V_O near the a-Al<sub>2</sub>O<sub>3</sub>/a-InGa<sub>3</sub>Zn<sub>2</sub>O<sub>8</sub> interface, 6.5 Å from interface 2 in a-InGa<sub>3</sub>Zn<sub>2</sub>O<sub>8</sub>, coordinated by 1 Ga, 2 In and 1 Zn by HISS (remark: one site in one model; one charge is only metastable; the glass itself may hold the carrier; a nearby site is lower; a lower state of another sort isn't counted; not converged with the cell's size; a lower structure may be missing; the same calculation in HSE06 missed its lab check) → E<sub>t</sub> − E<sub>v</sub> (+2/+1), a-InGa<sub>3</sub>Zn<sub>2</sub>O<sub>8</sub> 4.20 eV
V_O with added N near the a-HfO<sub>2</sub>/a-InGa<sub>3</sub>Zn<sub>2</sub>O<sub>8</sub> interface, distance from interface 1 into the amorphous HfO<sub>2</sub>: 5.8 Å by DFT (r2SCAN) (remark: one site in one model; one charge is only metastable; includes a wider rearrangement of the stack; the same calculation in HSE06 missed its lab check) → E<sub>t</sub> − E<sub>v</sub> (+2/+1), a-InGa<sub>3</sub>Zn<sub>2</sub>O<sub>8</sub> 2.08 eV, E<sub>t</sub> − E<sub>v</sub> (+2/-1), a-InGa<sub>3</sub>Zn<sub>2</sub>O<sub>8</sub> 1.73 eV